Calculated properties

diamond cubic silicon, complex formed by substitutional aluminum and the iron interstitial (Al_Si–Fe_i), ground-state configuration in each charge state by HSE06 → minimum principal component of the elastic dipole tensor, charge state +1, Fermi level at the valence band maximum (positive for expansion) 5.4 eV, intermediate principal value of the elastic dipole tensor (positive = expansive) for charge state +1, Fermi level at the VBM 6.4 eV, highest principal component of the elastic dipole tensor, P_max (charge state +1, Fermi level at the valence band maximum, positive for expansion of the host) 9.1 eV
A-lanthanum oxide, nitrogen interstitial (N_i), at the energy minimum of the migration path by HSE06 (remark: not checked against measurements) → minimum principal component of the elastic dipole tensor, charge state -3, Fermi level at the valence band maximum (positive for expansion) 9.5 eV, intermediate principal value of the elastic dipole tensor (positive = expansive) for charge state -3, Fermi level at the VBM 16.9 eV, highest principal component of the elastic dipole tensor, P_max (charge state -3, Fermi level at the valence band maximum, positive for expansion of the host) 16.9 eV
monoclinic ZrO2 [P21/c], N on O's site next to interstitial H, in its lowest form at each charge by r2SCAN (remark: not checked against measurements) → minimum principal component of the elastic dipole tensor, charge state +2, Fermi level at the valence band maximum (positive for expansion) 0.3 eV, intermediate principal value of the elastic dipole tensor (positive = expansive) for charge state +2, Fermi level at the VBM 5.2 eV, highest principal component of the elastic dipole tensor, P_max (charge state +2, Fermi level at the valence band maximum, positive for expansion of the host) 8.9 eV
rutile SnO2 [P42/mnm], Y on Sn's site, in its lowest form at each charge by HSEsol (remark: the supercell may bias an open shell's anisotropy; not checked against measurements) → minimum principal component of the elastic dipole tensor for q = 0 (positive = expansive) 12.5 eV, second-largest principal component of the elastic dipole tensor for charge state 0 (positive if the defect expands the lattice) 14.1 eV, largest eigenvalue of the defect force-dipole tensor at charge 0 (positive when the defect expands the lattice) 17.3 eV
3C-silicon carbide, complex formed by nitrogen substituting for carbon and the carbon vacancy (NC–VC), ground-state configuration in each charge state by DD-r2SCAN (remark: not checked against measurements) → minimum principal component of the elastic dipole tensor for q = 0 (positive = expansive) -26.6 eV, second-largest principal component of the elastic dipole tensor for charge state 0 (positive if the defect expands the lattice) -1.1 eV, largest eigenvalue of the defect force-dipole tensor at charge 0 (positive when the defect expands the lattice) 16.2 eV
bcc niobium, copper-vacancy complex (CuNb–VNb), at the energy minimum of the migration path by r2SCAN (remark: the same calculation in PBEsol missed its lab check) → lowest principal elastic dipole moment (positive sign: defect expands the lattice) -16.2 eV, second-largest principal component of the elastic dipole tensor (positive if the defect expands the lattice) -16.2 eV, elastic dipole tensor, max. principal value (> 0 for expansion) -13.7 eV
β-silicon nitride [P63/m], zirconium substituting for silicon (ZrSi), ground-state configuration in each charge state by DD-r2SCAN (remark: the supercell may bias an open shell's anisotropy; not checked against measurements) → minimum principal component of the elastic dipole tensor, charge state -1, Fermi level at the valence band maximum (positive for expansion) 14.7 eV, intermediate principal value of the elastic dipole tensor (positive = expansive) for charge state -1, Fermi level at the VBM 27.0 eV, highest principal component of the elastic dipole tensor, P_max (charge state -1, Fermi level at the valence band maximum, positive for expansion of the host) 31.0 eV
B31 nickel monosilicide, aluminum substituting for silicon (AlSi) by RPBE (remark: not checked against measurements) → lowest principal elastic dipole moment (positive sign: defect expands the lattice) 1.4 eV, second-largest principal component of the elastic dipole tensor (positive if the defect expands the lattice) 1.6 eV, elastic dipole tensor, max. principal value (> 0 for expansion) 2.5 eV
C54 TiSi2 [Fddd], Fe on Ti's site by PBEsol (remark: not checked against measurements) → lowest principal elastic dipole moment (positive sign: defect expands the lattice) -8.8 eV, second-largest principal component of the elastic dipole tensor (positive if the defect expands the lattice) -8.1 eV, elastic dipole tensor, max. principal value (> 0 for expansion) -7.1 eV
zinc-blende Si0.5Ge0.5, nitrogen substituting for silicon (NSi), atomically ordered alloy, global-minimum geometry for each charge state q by r2SCAN (remark: the same atoms are lower as another defect; not checked against measurements) → minimum principal component of the elastic dipole tensor, charge state -1, Fermi level at the valence band maximum (positive for expansion) -15.3 eV, intermediate principal value of the elastic dipole tensor (positive = expansive) for charge state -1, Fermi level at the VBM -15.3 eV, highest principal component of the elastic dipole tensor, P_max (charge state -1, Fermi level at the valence band maximum, positive for expansion of the host) 3.9 eV
c-BN, Cu on B's site, in its lowest form at each charge by HSE06 (remark: not checked against measurements) → minimum principal component of the elastic dipole tensor, charge state -1, Fermi level at the valence band maximum (positive for expansion) 18.8 eV, intermediate principal value of the elastic dipole tensor (positive = expansive) for charge state -1, Fermi level at the VBM 26.3 eV, highest principal component of the elastic dipole tensor, P_max (charge state -1, Fermi level at the valence band maximum, positive for expansion of the host) 26.3 eV
InGaZnO4 (IGZO) [P2/m], manganese substituting for gallium (MnGa), cations ordered, energetically most favourable configuration at each charge by DD-r2SCAN (remark: the supercell may bias an open shell's anisotropy; not checked against measurements) → minimum principal component of the elastic dipole tensor, charge state +1, Fermi level at the valence band maximum (positive for expansion) -1.8 eV, intermediate principal value of the elastic dipole tensor (positive = expansive) for charge state +1, Fermi level at the VBM 1.0 eV, highest principal component of the elastic dipole tensor, P_max (charge state +1, Fermi level at the valence band maximum, positive for expansion of the host) 2.0 eV
α-quartz silica [P3221], platinum substituting for silicon (PtSi), ground-state configuration in each charge state by HSEsol (remark: a doubtful state; the supercell may bias an open shell's anisotropy; depends on the cell's size; not checked against measurements) → minimum principal component of the elastic dipole tensor, charge state -1, Fermi level at the valence band maximum (positive for expansion) -2.5 eV, intermediate principal value of the elastic dipole tensor (positive = expansive) for charge state -1, Fermi level at the VBM 8.9 eV, highest principal component of the elastic dipole tensor, P_max (charge state -1, Fermi level at the valence band maximum, positive for expansion of the host) 17.4 eV
diamond-cubic Ge [Fd-3m], interstitial H next to interstitial H, in its lowest form at each charge by DD-r2SCAN → minimum principal component of the elastic dipole tensor for q = 0 (positive = expansive) 2.8 eV, second-largest principal component of the elastic dipole tensor for charge state 0 (positive if the defect expands the lattice) 3.1 eV, largest eigenvalue of the defect force-dipole tensor at charge 0 (positive when the defect expands the lattice) 3.1 eV
alpha-titanium [P63/mmc], substitutional nickel (NiTi) by r2SCAN (remark: the same calculation in PBEsol missed its lab check) → lowest principal elastic dipole moment (positive sign: defect expands the lattice) -7.1 eV, second-largest principal component of the elastic dipole tensor (positive if the defect expands the lattice) -6.0 eV, elastic dipole tensor, max. principal value (> 0 for expansion) -6.0 eV
HfSiO4 (hafnium silicate) [I41/amd], gallium interstitial (Ga_i), at the energy minimum of the migration path by r2SCAN (remark: not checked against measurements) → minimum principal component of the elastic dipole tensor, charge state +1, Fermi level at the valence band maximum (positive for expansion) 7.2 eV, intermediate principal value of the elastic dipole tensor (positive = expansive) for charge state +1, Fermi level at the VBM 17.8 eV, highest principal component of the elastic dipole tensor, P_max (charge state +1, Fermi level at the valence band maximum, positive for expansion of the host) 24.1 eV
ordered Hf0.5Zr0.5O2 [Pc], complex formed by aluminum substituting for hafnium and the hydrogen interstitial (Al_Hf–H_i), atomically ordered alloy, global-minimum geometry for each charge state q by HSE06 (remark: not checked against measurements) → minimum principal component of the elastic dipole tensor for q = 0 (positive = expansive) -8.7 eV, second-largest principal component of the elastic dipole tensor for charge state 0 (positive if the defect expands the lattice) -3.2 eV, largest eigenvalue of the defect force-dipole tensor at charge 0 (positive when the defect expands the lattice) 7.4 eV
monoclinic hafnium oxide, hafnium interstitial (Hf_i), ground-state configuration in each charge state by HSEsol (remark: the supercell may bias an open shell's anisotropy; not checked against measurements) → minimum principal component of the elastic dipole tensor, charge state +3, Fermi level at the valence band maximum (positive for expansion) 12.0 eV, intermediate principal value of the elastic dipole tensor (positive = expansive) for charge state +3, Fermi level at the VBM 23.5 eV, highest principal component of the elastic dipole tensor, P_max (charge state +3, Fermi level at the valence band maximum, positive for expansion of the host) 29.6 eV
wurtzite gallium nitride, complex formed by boron substituting for gallium and the lithium interstitial (B_Ga–Li_i), ground-state configuration in each charge state by HSE06 (remark: not checked against measurements) → minimum principal component of the elastic dipole tensor, charge state +1, Fermi level at the valence band maximum (positive for expansion) -13.1 eV, intermediate principal value of the elastic dipole tensor (positive = expansive) for charge state +1, Fermi level at the VBM -9.1 eV, highest principal component of the elastic dipole tensor, P_max (charge state +1, Fermi level at the valence band maximum, positive for expansion of the host) -8.6 eV
α-Al2O3 [R-3c], W on Al's site, in its lowest form at each charge by r2SCAN (remark: the supercell may bias an open shell's anisotropy; not checked against measurements) → minimum principal component of the elastic dipole tensor for q = 0 (positive = expansive) 13.8 eV, second-largest principal component of the elastic dipole tensor for charge state 0 (positive if the defect expands the lattice) 16.6 eV, largest eigenvalue of the defect force-dipole tensor at charge 0 (positive when the defect expands the lattice) 16.6 eV
θ-CuAl2 [I4/mcm], Hf on Al's site by RPBE (remark: not checked against measurements) → lowest principal elastic dipole moment (positive sign: defect expands the lattice) -0.4 eV, second-largest principal component of the elastic dipole tensor (positive if the defect expands the lattice) 3.0 eV, elastic dipole tensor, max. principal value (> 0 for expansion) 6.6 eV
WC-type tantalum nitride, indium substituting for tantalum (InTa) by r2SCAN (remark: not checked against measurements) → lowest principal elastic dipole moment (positive sign: defect expands the lattice) 8.8 eV, second-largest principal component of the elastic dipole tensor (positive if the defect expands the lattice) 8.8 eV, elastic dipole tensor, max. principal value (> 0 for expansion) 12.3 eV
zinc-blende gallium arsenide, complex formed by yttrium substituting for gallium and the gallium vacancy (YGa–VGa), at the energy minimum of the migration path by r2SCAN (remark: this method missed its lab check) → minimum principal component of the elastic dipole tensor, charge state -3, Fermi level at the valence band maximum (positive for expansion) -4.7 eV, intermediate principal value of the elastic dipole tensor (positive = expansive) for charge state -3, Fermi level at the VBM 3.4 eV, highest principal component of the elastic dipole tensor, P_max (charge state -3, Fermi level at the valence band maximum, positive for expansion of the host) 4.2 eV
2H-aluminum nitride, rhenium substituting for aluminum (ReAl), ground-state configuration in each charge state by r2SCAN (remark: not checked against measurements) → minimum principal component of the elastic dipole tensor for q = 0 (positive = expansive) 0.9 eV, second-largest principal component of the elastic dipole tensor for charge state 0 (positive if the defect expands the lattice) 8.3 eV, largest eigenvalue of the defect force-dipole tensor at charge 0 (positive when the defect expands the lattice) 8.3 eV
monoclinic gallium oxide, complex formed by fluorine substituting for oxygen and nitrogen substituting for oxygen (FO–NO), ground-state configuration in each charge state by r2SCAN (remark: the supercell may bias an open shell's anisotropy; not checked against measurements) → minimum principal component of the elastic dipole tensor, charge state +1, Fermi level at the valence band maximum (positive for expansion) 1.7 eV, intermediate principal value of the elastic dipole tensor (positive = expansive) for charge state +1, Fermi level at the VBM 3.2 eV, highest principal component of the elastic dipole tensor, P_max (charge state +1, Fermi level at the valence band maximum, positive for expansion of the host) 6.7 eV
wurtzite beryllium oxide, beryllium vacancy (VBe), ground-state configuration in each charge state by r2SCAN (remark: not checked against measurements) → minimum principal component of the elastic dipole tensor for q = 0 (positive = expansive) 1.2 eV, second-largest principal component of the elastic dipole tensor for charge state 0 (positive if the defect expands the lattice) 2.1 eV, largest eigenvalue of the defect force-dipole tensor at charge 0 (positive when the defect expands the lattice) 5.3 eV
wurtzite zinc oxide, arsenic substituting for oxygen (AsO), ground-state configuration in each charge state by DD-r2SCAN (remark: not checked against measurements) → minimum principal component of the elastic dipole tensor, charge state +1, Fermi level at the valence band maximum (positive for expansion) 14.9 eV, intermediate principal value of the elastic dipole tensor (positive = expansive) for charge state +1, Fermi level at the VBM 16.9 eV, highest principal component of the elastic dipole tensor, P_max (charge state +1, Fermi level at the valence band maximum, positive for expansion of the host) 20.3 eV
cuprite cuprous oxide, complex formed by the hydrogen interstitial and the hydrogen interstitial (H_i–H_i), ground-state configuration in each charge state by HSEsol (remark: not checked against measurements) → minimum principal component of the elastic dipole tensor for q = 0 (positive = expansive) 5.9 eV, second-largest principal component of the elastic dipole tensor for charge state 0 (positive if the defect expands the lattice) 7.4 eV, largest eigenvalue of the defect force-dipole tensor at charge 0 (positive when the defect expands the lattice) 13.1 eV
rutile germanium dioxide, silicon substituting for germanium (SiGe), ground-state configuration in each charge state by HSE06 (remark: not checked against measurements) → minimum principal component of the elastic dipole tensor for q = 0 (positive = expansive) -10.4 eV, second-largest principal component of the elastic dipole tensor for charge state 0 (positive if the defect expands the lattice) -7.3 eV, largest eigenvalue of the defect force-dipole tensor at charge 0 (positive when the defect expands the lattice) -5.9 eV
anatase TiO2 [I41/amd], interstitial H, in its lowest form at each charge by DD-r2SCAN (remark: not checked against measurements) → minimum principal component of the elastic dipole tensor, charge state +1, Fermi level at the valence band maximum (positive for expansion) 2.3 eV, intermediate principal value of the elastic dipole tensor (positive = expansive) for charge state +1, Fermi level at the VBM 3.6 eV, highest principal component of the elastic dipole tensor, P_max (charge state +1, Fermi level at the valence band maximum, positive for expansion of the host) 4.9 eV
MgO [Fm-3m], Hf on Mg's site, in its lowest form at each charge by r2SCAN (remark: the supercell may bias an open shell's anisotropy; not checked against measurements) → minimum principal component of the elastic dipole tensor for q = 0 (positive = expansive) 6.5 eV, second-largest principal component of the elastic dipole tensor for charge state 0 (positive if the defect expands the lattice) 9.9 eV, largest eigenvalue of the defect force-dipole tensor at charge 0 (positive when the defect expands the lattice) 15.1 eV
face-centered cubic iridium, aluminum-vacancy complex (AlIr–VIr), at the energy minimum of the migration path by RPBE (remark: the same calculation in PBEsol missed its lab check) → lowest principal elastic dipole moment (positive sign: defect expands the lattice) -12.3 eV, second-largest principal component of the elastic dipole tensor (positive if the defect expands the lattice) -11.9 eV, elastic dipole tensor, max. principal value (> 0 for expansion) -10.9 eV